First-principles data

gaseous Pt(MeCp) (name: (methylcyclopentadienyl)platinum) was studied in PBE0-D3(BJ)//ωB97X-D3(BJ) (remark: not checked against measurements; includes a large, rough spin-orbit shift), where its anion vertical detachment energy (the anion is rearranged) equals 1.70 eV.
gaseous OsF3 (name: osmium trifluoride) was studied in CCSD(T)//ωB97X-D3(BJ) (remark: not checked against measurements; includes a large, rough spin-orbit shift; not a one-electron transition, so may not be a spectrum's first strong band), where its anion vertical detachment energy equals 3.09 eV.
gaseous Se(OEt)2 (name: diethoxoselenium) was studied in ωB97M-V//ωB97X-D3(BJ) (remark: not checked against measurements; spin-contaminated), where its anion vertical detachment energy equals 2.79 eV.
Within ωB97M-V//ωB97X-D3(BJ), gaseous CF2=CFCH=CH2 (name: 1,1,2-trifluoro-1,3-butadiene) (remark: not checked against measurements) is found to have an anion vertical detachment energy of 1.15 eV.
gaseous CH2OH (name: hydroxymethyl radical) was studied in ωB97M-V//ωB97X-D3(BJ) (remark: not checked against measurements; the ion is at best metastable), where its anion vertical detachment energy equals 0.65 eV.
Within CCSD(T)//ωB97X-D3(BJ), gaseous Rh(OH) (name: hydroxorhodium) (remark: not checked against measurements; a ground state's spin is unsure; not a one-electron transition, so may not be a spectrum's first strong band) is found to have an anion vertical detachment energy of 1.18 eV.
gaseous HfF4(OMe2) (name: (dimethyl ether)tetrafluorohafnium) was studied in r²SCAN-D4//ωB97X-D3(BJ) (remark: not checked against measurements; the ion is at best metastable), where its anion vertical detachment energy equals 1.71 eV.
Within ωB97M-V//ωB97X-D3(BJ), gaseous TiI3 (name: titanium triiodide) (remark: not checked against measurements; unsure, as CCSD(T) disagrees; probably a little low, as the bonds to iodine come out too short) is found to have an anion vertical detachment energy of 3.07 eV.
gaseous Zr(OiPr)2 (name: diisopropoxozirconium) was studied in r²SCAN-D4//ωB97X-D3(BJ) (remark: not checked against measurements), where its anion vertical detachment energy equals 0.57 eV.
gaseous CH2=CHCN (name: acrylonitrile) was studied in CCSD(T)//ωB97X-D3(BJ) (remark: not checked against measurements; more diffuse functions might bind the anion more; the ion is at best metastable), where its anion vertical detachment energy equals -0.10 eV.
Within B2GP-PLYP-D3(BJ)//ωB97X-D3(BJ), gaseous ZnMeF (name: fluoro(methyl)zinc) (remark: not checked against measurements; the ion is at best metastable) is found to have an anion vertical detachment energy of 0.85 eV.
gaseous SiEtF3 (name: ethyltrifluorosilane) was studied in PBE0-D3(BJ)//ωB97X-D3(BJ) (remark: not checked against measurements; the ion is at best metastable), where its anion vertical detachment energy equals 1.69 eV.
gaseous C2F5CH=CH2 (name: 3,3,4,4,4-pentafluoro-1-butene) was studied in PBE0-D3(BJ)//ωB97X-D3(BJ) (remark: not checked against measurements; the ion is at best metastable), where its anion vertical detachment energy (the anion is much stretched) equals 2.16 eV.
Within CCSD(T)//ωB97X-D3(BJ), gaseous GeMe2F2 (name: difluorodimethylgermane) (remark: not checked against measurements; the ion is at best metastable) is found to have an anion vertical detachment energy of 2.11 eV.
Within PBE0-D3(BJ)//ωB97X-D3(BJ), gaseous BMe(PH3) (name: methyl(phosphine)boron) (remark: not checked against measurements) is found to have an anion vertical detachment energy of 0.35 eV.
gaseous GaH3(NHMe2) (name: (dimethylamine)trihydridogallium) was studied in r²SCAN-D4//ωB97X-D3(BJ) (remark: not checked against measurements; the ion is at best metastable), where its anion vertical detachment energy (the anion is in loosely held pieces) equals 1.33 eV.
Within r²SCAN-D4//ωB97X-D3(BJ), gaseous W(OMe) (name: methoxotungsten) (remark: not checked against measurements) is found to have an anion vertical detachment energy of 0.83 eV.
gaseous IrHF (name: fluorohydridoiridium) was studied in ωB97M-V//ωB97X-D3(BJ) (remark: not checked against measurements), where its anion vertical detachment energy equals 2.69 eV.
gaseous (CH2SiCl2)2 (name: 1,1,3,3-tetrachloro-1,3-disilacyclobutane) was studied in CCSD(T)//ωB97X-D3(BJ) (remark: not checked against measurements), where its anion vertical detachment energy equals 2.76 eV.
gaseous n-C3F7OCF=CF2 (name: perfluoro(propyl vinyl ether)) was studied in ωB97M-V//ωB97X-D3(BJ) (remark: not checked against measurements; spin-contaminated), where its anion vertical detachment energy equals 2.41 eV.
gaseous Ta(OEt)3 (name: triethoxotantalum) was studied in ωB97M-V//ωB97X-D3(BJ) (remark: not checked against measurements; spin-contaminated; the ion is at best metastable), where its anion vertical detachment energy equals 0.43 eV.
Within r²SCAN-D4//ωB97X-D3(BJ), gaseous FeCl(CO)3 (name: tricarbonylchloroiron) (remark: not checked against measurements) is found to have an anion vertical detachment energy of 3.32 eV.
gaseous SiF3(NH2) (name: aminotrifluorosilane) was studied in r²SCAN-D4//ωB97X-D3(BJ) (remark: not checked against measurements; the ion is at best metastable), where its anion vertical detachment energy equals 1.74 eV.
Within PBE0-D3(BJ)//ωB97X-D3(BJ), gaseous BrNO (name: nitrosyl bromide) (remark: not checked against measurements; not a one-electron transition, so may not be a spectrum's first strong band) is found to have an anion vertical detachment energy (the anion is in loosely held pieces) of 3.14 eV.
gaseous S2F2 (name: disulfur difluoride) was studied in r²SCAN-D4//ωB97X-D3(BJ) (remark: not checked against measurements), where its anion vertical detachment energy equals 3.05 eV.
gaseous PtOBr (name: bromooxoplatinum) was studied in B2GP-PLYP-D3(BJ)//ωB97X-D3(BJ) (remark: not checked against measurements), where its anion vertical detachment energy equals 3.98 eV.
gaseous MnO2F (name: fluorodioxomanganese) was studied in ωB97M-V//ωB97X-D3(BJ) (remark: not checked against measurements; a ground state's spin is unsure; spin-contaminated), where its anion vertical detachment energy equals 3.81 eV.
Within B2GP-PLYP-D3(BJ)//ωB97X-D3(BJ), gaseous IrCl(NH2) (name: amidochloroiridium) (remark: not checked against measurements) is found to have an anion vertical detachment energy of 2.47 eV.
Within r²SCAN-D4//ωB97X-D3(BJ), gaseous Co(SiH3)(CO)2 (name: dicarbonyl(silyl)cobalt) (remark: not checked against measurements) is found to have an anion vertical detachment energy of 2.68 eV.
gaseous ZrMeF (name: fluoro(methyl)zirconium) was studied in r²SCAN-D4//ωB97X-D3(BJ) (remark: not checked against measurements), where its anion vertical detachment energy equals 0.76 eV.
gaseous ZrF4(NHMe2) (name: (dimethylamine)tetrafluorozirconium) was studied in ωB97M-V//ωB97X-D3(BJ) (remark: not checked against measurements; the ion is at best metastable), where its anion vertical detachment energy equals 0.92 eV.
gaseous ScI (name: scandium monoiodide) was studied in B2GP-PLYP-D3(BJ)//ωB97X-D3(BJ) (remark: not checked against measurements; probably a little low, as the bonds to iodine come out too short), where its anion vertical detachment energy equals 1.29 eV.